DFT results

compound	symmetry	functional	V/N [Å³/atom]
tetragonal SnRa2O4	I4/mmm	HSE06	17.3